DFT results

| Compound | Symmetry | Case | Method | Distance from Zn to its nearest atom (in the bulk) [Å] | Löwdin charge of Zn (in the bulk) [e] |
|---|---|---|---|---|---|
| molybdenum | Im-3m | Zn_Mo at the 71° mixed 1/2⟨111⟩ dislocation, b = 1/2⟨111⟩, line direction ⟨111⟩, slip plane (110), defect spacing of 8.1 Å along the line | DFT-PBEsol | 2.74 | 1.06 |